Simulation summary

* pre-reactive complex for the protonolysis reaction AlH(CH3)2 + CH3CH2OH → Al(CH3CH2O)(CH3)2 + H2 in the gas phase, calculated as a singlet: ωB97X-D3(BJ) hydrogen–hydrogen distance for the bond formed by the reaction 2.66 Å, MBO(H–H) for the bond made in the reaction 0.00
* first-order saddle point on the gas-phase protolysis pathway from SiH3N(CH3)2 + HBr to SiH2BrN(CH3)2 + H2, singlet-state reaction: ωB97X-D3(BJ) forming-bond distance r(H–H) 0.87 Å, H-H Mayer bond order (forming bond) 0.53
* first-order saddle point on the gas-phase protolysis pathway from SiHCl3 + PH3 to PH2SiCl3 + H2, singlet-state reaction: ωB97X-D3(BJ) forming-bond distance r(H–H) 1.18 Å, H-H Mayer bond order (forming bond) 0.27